DFT results

* elementary step CH3CH2I* → CH2CH2I* + H* on CH2CHCHCH2-covered Ru(0001) with 2.0 preadsorbed CH2CHCHCH2 per nm², periodic surface cell of 1.02 square nanometres: rev-vdW-DF2 (remark: this method missed its lab check on clean surfaces' barriers; the saddle is mainly another motion than the bond's breaking; the clean surface's value is doubtful; further bonds break past the saddle; the top lies below the separated reactants or products) difference in gas-referenced transition-state energy between the covered and clean surfaces (covered − clean) 0.25 eV